DFT results

Q: What does optB88-vdW//rev-vdW-DF2 give for the elementary step Ir(CH$_{2}$CHCH$_{2}$)$_{2}$(CH$_{2}$CHCH)* + * → Ir(CH$_{2}$CHCH$_{2}$)$_{2}$* + CH$_{2}$CHCH* on Ir(100) (remark: this method puts whole depositions too far uphill)?
A: The ΔE of reaction with adsorbates at infinite separation is -0.66 eV.

Q: What does rev-vdW-DF2 give for the reaction N2H4* → 2 NH2* on Ru(0001) precovered with 2.9 tmm per nm² (1.02 nm² cell, tmm: trimethylenemethane) (remark: not checked against measurements)?
A: The ΔE of reaction with adsorbates at infinite separation is -1.73 eV.

Task: estimate the RPBE//rev-vdW-DF2 result for MoO$_{2}$I$_{2}$* → MoO$_{2}$I* + I* on Mo(110) precovered with 8.9 C/nm² (simulation cell of 1.12 nm² in the surface plane) (remark: this method puts whole depositions too far uphill; the surface itself rearranges; the layer rearranges into a higher form than its reference, and a lower one may exist; it may split as it lands; the layer has a lower arrangement that the search missed; may include a further rebuilding of the surface).
Answer: ΔE of reaction with adsorbates at infinite separation -0.22 eV

Q: What does RPBE//rev-vdW-DF2 give for the reaction Ni(tmeda)Cl2* + Al(C2H5)3* → Ni(tmeda)Cl* + Al(C2H5)3Cl* on Al-terminated NiAl(100) (tmeda: tetramethylethylenediamine) (remark: this method puts whole depositions too far uphill)?
A: The ΔE of reaction with adsorbates at infinite separation is -0.48 eV.

Q: What does RPBE//rev-vdW-DF2 give for Al(CH$_{3}$CH(CH$_{2}$)CH$_{3}$)(CH$_{3}$)* → Al(CH$_{3}$)* + CH$_{3}$CH(CH$_{2}$)CH$_{3}$* on the Al-terminated D0_23-ZrAl$_{3}$(110) surface (remark: this method puts whole depositions too far uphill)?
A: The ΔE of reaction with adsorbates at infinite separation is -0.30 eV.

Task: estimate the r²SCAN+rVV10//rev-vdW-DF2 result for the reaction Si(CH$_{3}$)(CHCH$_{2}$)* → SiCHCH$_{2}$* + CH$_{3}$* on Al/Cu-terminated η2-CuAl(001) (axes b < c < a) (remark: not checked against measurements).
Answer: ΔE of reaction with adsorbates at infinite separation 0.33 eV

Task: estimate the RPBE//rev-vdW-DF2 result for loss of the acetylacetonate ligand from Al(acac)(CH$_{3}$)* giving Al(CH$_{3}$)* + acac* on Rh(100) (acac: acetylacetonate) (remark: this method puts whole depositions too far uphill).
Answer: ΔE of reaction with adsorbates at infinite separation 0.39 eV

Q: What does rev-vdW-DF2 give for COOH* → CO$_{2}$* + H* on Hf/N-terminated HfN(100) (remark: not checked against measurements)?
A: The ΔE of reaction with adsorbates at infinite separation is -0.57 eV.

Task: estimate the rev-vdW-DF2 result for the reaction CoCp(CO)* → Co(CO)* + (Cp)* on Co/Si-terminated CoSi2(110) (remark: this method puts whole depositions too far uphill).
Answer: ΔE of reaction with adsorbates at infinite separation -0.75 eV

Q: What does RPBE//rev-vdW-DF2 give for RuCl* + H* → Ru* + HCl* over the Al/Ru-terminated RuAl (110) surface (remark: this method puts whole depositions too far uphill)?
A: The ΔE of reaction with adsorbates at infinite separation is 1.99 eV.

Task: estimate the RPBE//r²SCAN+rVV10 result for the reaction H2Se(g) → SeH* + H* (dissociative adsorption; SeH goes to the Si adatom and H to the Si rest atom) at an adatom and the nearest rest atom (bare Si and bare Si) on clean Si(111)-2×2 adatom surface (1.54 nm² slab cell) (remark: not checked against measurements).
Answer: reaction energy relative to the separated reactants -1.97 eV

Task: estimate the rev-vdW-DF2 result for the reaction Cu(dmap)2* + H* → Cu(dmap)* + Hdmap* on Al/Cu-terminated θ-CuAl2(101) (Hdmap: 1-dimethylamino-2-propanol, dmap: 1-dimethylamino-2-propoxide) (remark: this method puts whole depositions too far uphill; a bond is so stretched that an adsorbate may be little more than its pieces).
Answer: ΔE of reaction with adsorbates at infinite separation -0.53 eV